Computed values

Calculations on a (11-20)-oriented Sc4C2SbTe surface [P-6m2, no. 187] (5.2 Å thin film) with PET-MAD-S 1.6 (machine-learned potential) yield a γ_surf of 1.37 J m⁻².
With r²SCAN+SOC, we obtain for the (0 1 0) surface plane of cesium vanadium chloride (CsVCl6) [C2/m, no. 12] (10.3 Å thin film) (remark: doubtful: it includes the strain energy of another functional's geometry) a γ_surf of 0.05 J m⁻².
Calculations on the (10-10) surface of Cs3F2Cl [P-3m1] (15.2 Å film) with PBEsol+D3(BJ) (remark: doubtful: it includes the strain energy of another functional's geometry) yield a γ_surf of 0.47 J m⁻².
With HSE06, we obtain for the (1 1 0) surface plane of barium magnesium hydride (BaMgH4) [Cmcm, no. 63] (3.9 Å thin film) a γ_surf of 0.49 J m⁻².
Calculations on the (1 0 0) surface plane of scandium manganese silicide (ScMnSi) [P4/nmm, no. 129] (7.5 Å thin film) with r2SCAN (remark: doubtful: it includes the strain energy of another functional's geometry) yield a γ_surf of 1.93 J m⁻².
Calculations on the (001) surface of Ir5Rh4 [Immm] (22.8 Å film) with MACE-MPA-0 (machine-learned potential) yield a γ_surf of 2.81 J m⁻².
With LDA, we obtain for the (1 0 0) surface plane of V-Mn compound V10Mn [C2/m, no. 12] (13.7 Å thin film) (remark: doubtful: it includes the strain energy of another functional's geometry) a γ_surf of 3.11 J m⁻².
With r²SCAN+D4, we obtain for the (11-20) surface of Ga3AlPAs3 [P3m1] (7.9 Å film) a γ_surf of 0.81 J m⁻².
Calculations on the (1 0 0) surface plane of Hf-Pt-Pd-Cu compound HfPtPdCu [I-4m2, no. 119] (4.0 Å thin film) with r²SCAN+SOC yield a γ_surf of 2.10 J m⁻².
With PBEsol, we obtain for the (1 1 0) surface plane of Ti-Nb-Mn compound TiNb2Mn3 [P4/mmm, no. 123] (8.5 Å thin film) a γ_surf of 2.88 J m⁻².
With MACE-MPA-0 (machine-learned potential), we obtain for the (1 0 0) surface plane of magnesium hafnium titanium nitride (Mg3Hf2TiN6) [C2/m, no. 12] (6.6 Å thin film) a γ_surf of 1.21 J m⁻².
Calculations on the (10-10) surface plane of titanium germanide (Ti2Ge) [P-62m, no. 189] (11.9 Å thin film) with r²SCAN+SOC (remark: doubtful: it includes the strain energy of another functional's geometry) yield a γ_surf of 2.28 J m⁻².
With PET-OMat-S (machine-learned potential), we obtain for the (1 0 0) surface plane of indium aluminum antimonide (In4AlSb5) [I-4m2, no. 119] (9.1 Å thin film) a γ_surf of 0.38 J m⁻².
With r2SCAN, we obtain for a (1 0 0)-oriented GaAl4P2As3 surface [Imm2, no. 44] (7.9 Å thin film) a γ_surf of 0.88 J m⁻².
Calculations on the (0 1 0) surface plane of Co-Ga-Al compound Co6Ga5Al [Cmmm, no. 65] (18.1 Å thin film) with PET-OMat-S (machine-learned potential) yield a γ_surf of 1.37 J m⁻².
With r2SCAN, we obtain for the (10-10) surface of YPd2ZnGa2 [P-3m1] (11.0 Å film) a γ_surf of 1.57 J m⁻².
Calculations on the (1 0 0) surface plane of yttrium cobalt silicide (YCo2Si2) [I4/mmm, no. 139] (11.5 Å thin film) with PBEsol yield a γ_surf of 2.39 J m⁻².
With PET-MAD-S 1.6 (machine-learned potential), we obtain for the (010) surface of Ag2V2TiS6 [C2/m] (9.9 Å film) a γ_surf of 0.36 J m⁻².
With PBEsol+SOC, we obtain for a (1 1 0)-oriented L10 CoNi surface [P4/mmm, no. 123] (5.1 Å thin film) a γ_surf of 2.84 J m⁻².
Calculations on the (1 0 0) surface plane of cesium thallium vanadium selenide (Cs2TlVSe4) [I-42m, no. 121] (12.7 Å thin film) with PET-OMAD-S+D3(BJ) (machine-learned potential) yield a γ_surf of 0.36 J m⁻².
With r2SCAN, we obtain for a (0 1 0)-oriented CdZnSSe surface [Pm, no. 6] (10.1 Å thin film) a γ_surf of 0.35 J m⁻².
Calculations on the (11-20) surface plane of barium lanthanum zinc silicide (BaLaZn2Si2) [P-3m1, no. 164] (6.4 Å thin film) with HSE06 (remark: doubtful: it includes the strain energy of another functional's geometry) yield a γ_surf of 1.06 J m⁻².
Calculations on the (1 0 1) surface plane of Sr-Ir-Au compound Sr4IrAu [P4/mmm, no. 123] (16.9 Å thin film) with LDA (remark: doubtful: it includes the strain energy of another functional's geometry) yield a γ_surf of 0.76 J m⁻².
With PBEsol, we obtain for the (1 1 0) surface plane of Ta-W-Ir compound TaW4Ir5 [P4/mmm, no. 123] (7.8 Å thin film) a γ_surf of 3.74 J m⁻².